Compound	Symmetry	System	Theory	Remark	Electron work function [eV]	observed
RhSn2	I4/mcm	(101) surface, 8.5 Å film	rev-vdW-DF2	-	4.59	-
Ba2PtCu	R3m	(11-20) surface, 6.7 Å film	DFT-HSE06	-	2.49	-
hexagonal TiSe2	P63/mmc	ultrathin sheet, 3 monolayers	r2SCAN+D3(BJ)	doubtful	5.51	-
(11-20) theta-TaN surface	-	5.9 Å thin film	DFT-r2SCAN	-	4.54	TaN (phase not stated): work function 4.3 eV (film, approximate, gate metal)
(11-20) rhombohedral NiAgCu5 surface	R3m	6.5 Å thin film	DFT-r2SCAN	-	4.32	-
(101) tetragonal Sc5RuAu4 surface	P4/mmm	12.9 Å thin film	r2SCAN+SOC	-	3.64	-
(11-20) hexagonal CaVGe3 surface	P63/mmc	12.3 Å thin film	DFT-HSE06	-	4.55	-
(110) cubic Ca2HgSn surface	Fm-3m	13.3 Å thin film	DFT-PBEsol	doubtful	3.37	-
(001) orthorhombic Au6Ag5Cu surface	Immm	12.1 Å thin film	SG4	-	4.51	-
Cu5Sn	Cmmm	(100) surface, 7.6 Å film	DFT-PBEsol	-	4.51	-
(10-10) hexagonal BaNi2Ge surface	P63/mmc	3.6 Å thin film	DFT (LDA)	-	2.88	-
Ba3As	R-3m	(11-20) surface, 6.9 Å film	DFT-r2SCAN	-	2.37	-
Pd5In2Ge	Pbam	(100) surface, 8.4 Å film	DFT-HSE06	-	4.51	-
BaCuSe2	-	(001) film, about 9 Å thick (on the ordered crystal's own axes)	HISS	-	5.66	-
(001) orthorhombic Ti6CO2 surface	Pnnm	17.8 Å thin film	DFT-r2SCAN	-	3.14	-
(100) tetragonal Au2Zn2In surface	P4/mbm	3.9 Å thin film	rev-vdW-DF2	doubtful	4.56	-
BaPt2Al2	P4/nmm	(100) surface, 6.6 Å film	DFT-PBEsol	-	3.44	-
(101) tetragonal Mn2GeSe4 surface	I-42m	15.2 Å thin film	DFT-PBEsol	not the ground state	5.27	-
RuIr2Co	I4/mmm	(100) surface, 5.6 Å film	DFT-PBEsol	doubtful	5.26	-
Ca3IrAl3Si2	-	slab cut parallel to the (10-10) plane, ~12 Å thick, indexed on the ordered crystal's axes	DFT-r2SCAN	-	2.94	-
ScZrZn3	-	slab cut parallel to the (010) plane, ~13 Å thick, indexed on the ordered crystal's axes	DFT-r2SCAN	-	3.00	-
trigonal SnBiSe	P3m1	ultrathin sheet, 2 monolayers	r2SCAN+rVV10	doubtful	3.53	-
(11-20) rhombohedral ScRu2CoGa4 surface	R-3m	10.6 Å thin film	HSEsol	-	4.57	-
(101) tetragonal V8Ru surface	I4/mmm	8.4 Å thin film	HISS	-	3.78	-
Ta3NbMn2	-	(110) film, about 9 Å thick ({110} on the underlying cubic axes), with Re for the outermost Mn	DFT-r2SCAN	-	4.71	-
(110) tetragonal Ti2Mo2Rh surface	I4/mmm	8.8 Å thin film	r2SCAN+SOC	-	4.41	-
Ni2ZrGe2	I4/mmm	(100) surface, 3.8 Å film	DFT-r2SCAN	-	4.46	-
(100) tetragonal NbRh2Zn surface	I4/mmm	8.1 Å thin film	HISS	-	4.40	-
(110) cubic CaScZnGa surface	F-43m	12.2 Å thin film	DFT-r2SCAN	-	3.37	-
(110) cubic HfTiMoNi surface	F-43m	8.8 Å thin film	DFT-r2SCAN	-	4.35	-
(010) monoclinic Sr3In4Al2 surface	C2/m	4.9 Å thin film	DFT-PBEsol	-	2.90	-
(100) orthorhombic ZrSbSe surface	Immm	5.6 Å thin film	DFT-HSE06	-	3.42	-